Calculated properties

non-crystalline InGaZnO4, In atom (neighbours O at 2.04, 2.06, 2.06 and 2.09 Å; nearest metal In at 2.97 Å; 2.52 Å from the defect) at an O vacancy (charge +2; the missing O was bonded to 2 In and 1 Ga; nearest metals Ga at 2.1 Å, In at 2.5 Å, In at 2.5 Å, Ga at 2.6 Å and Ga at 3.3 Å) by LAK on r2SCAN geometries (remark: such values missed their lab check, which had only other elements; a learned potential made the glass) → indium-115 quadrupolar coupling C_Q -227 MHz, EFG asymmetry parameter η 0.51